crystal; space group; system; functional; work function [eV]
thallium purple bronze TlMo6O17; -; (10-12) slab, outermost layer O, subsurface O, Tl (out of TlO) and MoO; r2SCAN; 4.35
Al2 Co1 Ga1; Cmcm, No. 63; (001) slab, outermost layer Al, subsurface CoGa; r2SCAN; 4.10
Ca5 Si3; I4/mcm, No. 140; (101) slab, outermost layer Ca, subsurface Si, Ca, Si, Ca and Si; r2SCAN; 3.31
La2Pd4InGa3; P-4m2; (112) surface, ending in Ga over Pd; r2SCAN; 3.75